DFT results

According to DFT (r2SCAN), the (110) surface of Ta4VGe3 in I4/mcm has an electron work function of 4.61 eV.
According to DFT (r2SCAN), a (11-20)-oriented Fe2Co3Ge surface in P-3m1 has an electron work function of 4.79 eV.
According to r2SCAN+rVV10, a (010)-oriented CaPtGa4 surface in Cmcm has an electron work function of 4.36 eV.
According to DFT (r2SCAN), a (10-10)-oriented V2GeN surface in P63/mmc has an electron work function of 3.69 eV.
At the r2SCAN+rVV10 level, a (10-11)-oriented Sc2BiSe surface in P63/mmc shows an electron work function of 4.13 eV.
According to r2SCAN+rVV10, the (111) surface of Na2SnBi in P4/mmm has an electron work function of 3.39 eV.
At the DFT (r2SCAN) level, a (31-2)-oriented LaAu2In3 surface in C2/m shows an electron work function of 3.85 eV.
At the DFT (r2SCAN) level, a (211)-oriented Zr3Al2N surface in P4132 shows an electron work function of 3.37 eV.
According to DFT (r2SCAN), a (016)-oriented Ni4Ge3Si surface in P21/m (spin-unpolarized) has an electron work function of 4.58 eV.
According to DFT (r2SCAN), a (012)-oriented Rh2Pt surface in Pnma has an electron work function of 5.15 eV.
According to DFT (r2SCAN), a (110)-oriented Nd5Ni6In11 surface in Cmmm (spin-unpolarized) has an electron work function of 3.44 eV.
According to DFT (r2SCAN), a (111)-oriented Pd13Si2 surface in P-1 has an electron work function of 4.81 eV.
At the DFT (r2SCAN) level, a (11-3)-oriented CaRh3P2 surface in C2/m shows an electron work function of 4.14 eV.
According to DFT (r2SCAN), the (201) surface of TmCoGe in Pnma has an electron work function of 3.77 eV.
According to DFT (r2SCAN), a (10-12)-oriented BaPt surface in P63/mmc has an electron work function of 2.41 eV.
According to RPBE, a (130)-oriented PdAg2Se surface in Cmcm has an electron work function of 4.52 eV.
According to r2SCAN+rVV10, a (12-30)-oriented SrMo3Te3 surface in P63/m has an electron work function of 3.42 eV.
According to DFT (r2SCAN), the (011) surface of Tb2NiRh2 in Cmce (no spin) has an electron work function of 3.35 eV.
According to DFT (r2SCAN), the (10-11) surface of HfCu2 in P6/mmm has an electron work function of 4.22 eV.
At the r2SCAN+rVV10 level, a (21-31)-oriented CsK3 surface in P63/mmc shows an electron work function of 2.15 eV.
According to DFT (r2SCAN), the (11-23) surface of Ca2RuZn3 in R-3m has an electron work function of 3.12 eV.
According to DFT (r2SCAN), a (151)-oriented Nd2CuSn6 surface in Cmmm has an electron work function of 3.96 eV.
At the DFT (r2SCAN) level, the (110) surface of BeHf6N4 in Cmcm shows an electron work function of 3.39 eV.
At the DFT (r2SCAN) level, a (101)-oriented Sr3Nb2O7 surface in I4/mmm shows an electron work function of 2.12 eV.
According to DFT (r2SCAN), a (30-31)-oriented GdNi2Zn3 surface in P6/mmm has an electron work function of 3.82 eV.
At the DFT (r2SCAN) level, a (11-1)-oriented Rh4Ga13 surface in C2/m shows an electron work function of 4.29 eV.
At the DFT (r2SCAN) level, a (312)-oriented Nb2Si surface in I4/mcm shows an electron work function of 4.07 eV.
According to DFT (r2SCAN), a (121)-oriented HfTiRe surface in Imma has an electron work function of 3.88 eV.
According to DFT (r2SCAN), a (001)-oriented ZrPdSi surface in Pnma has an electron work function of 4.15 eV.
According to DFT (PBEsol), a (100)-oriented gamma-titanium aluminide surface in P4/mmm has an electron work function of 4.37 eV.
At the r2SCAN+rVV10 level, a (10-13)-oriented Ni2V4O9 surface in P-3c1 shows an electron work function of 4.70 eV.
According to DFT (LDA), a (110)-oriented Ba3Ge5 surface in Cmcm has an electron work function of 3.00 eV.